With HSE06-D3(BJ)//r2SCAN+rVV10, we obtain for the reaction Zr(HCOO)* + F* + HCOOH(g) → Zr(HCOO)2* + HF(g) at a top Zr atom (originally bonded to 6 F) on β-phase ZrF4(-111) (1.80 nm² cell) (remark: not checked against measurements) a reaction energy of the ligand's uptake of 0.08 eV. With HSE06-D3(BJ)//r2SCAN+rVV10, we obtain for the reaction Hf(CH3)3* + F* + CH4(g) → Hf(CH3)4* + HF(g) at a top Hf atom (originally bonded to 6 F) on HfF4(100) (1.52 nm² cell) (remark: not checked against measurements) a reaction energy of the ligand's uptake of 2.91 eV. Calculations on the reaction Hf* + NH3(g) → Hf(NH3)* at a top Hf atom (originally bonded to 6 F) on HfF4 (100) (1.52 nm² cell) with ωB97M-V//r2SCAN+rVV10 (remark: not checked against measurements) yield a reaction energy of the ligand's uptake of -1.73 eV. With rev-vdW-DF2//r2SCAN+rVV10, we obtain for the reaction Al* + F* + SiBr4(g) → AlBr* + SiFBr3(g) at a top Al atom (originally bonded to 3 F and 3 O) on fluorinated (0001)-oriented alpha-phase Al2O3, fluorine areal density 10.2×10¹⁴ cm⁻² (in a rebuilt form of the surface, 1.37 nm² cell) (remark: not checked against measurements; the starting site has a lower form; the surface has many rebuilt forms, and lower ones may exist) a reaction energy of the ligand's uptake of -0.22 eV. Calculations on the reaction Al* + F* + Hacac(g) → Al(acac)* + HF(g) at the added Al atom (originally bonded to 5 F) on α-AlF3 (01-12) surface with one additional AlF3 unit on it (1.92 nm² cell) with ωB97M-V//r2SCAN+rVV10 (remark: not checked against measurements; a state may be metastable) yield a reaction energy of the ligand's uptake of -0.93 eV. With rev-vdW-DF2//r2SCAN+rVV10, we obtain for the reaction Ga* + N2H4(g) → Ga(N2H4)* at a top Ga atom (originally bonded to 3 F and 2 O) on fluorinated β-Ga2O3(010), with 11.6 F per nm² (1.37 nm² cell) (remark: not checked against measurements; the surface is metastable, as it has a lower form) a reaction energy of the ligand's uptake of -2.07 eV. With RPBE//r2SCAN+rVV10, we obtain for the reaction Hf(OCH3)2* + CH3OH(g) → Hf(OCH3)3* + H* (on O) at a top Hf atom (originally bonded to 5 O) on clean amorphous HfO2 surface (1.19 nm² cell) (remark: not checked against measurements; a state may be metastable; one patch of a glass that a learned potential made) a reaction energy of the ligand's uptake of 0.37 eV. With rev-vdW-DF2//r2SCAN+rVV10, we obtain for the reaction In(HCOO)* + F* + HCOOH(g) → In(HCOO)2* + HF(g) at a top In atom (originally bonded to 3 O and 3 F) on fluorinated bixbyite In2O3(111), with 3.4 F per nm² (1.78 nm² cell) (remark: not checked against measurements; a state may be metastable) a reaction energy of the ligand's uptake of 0.11 eV.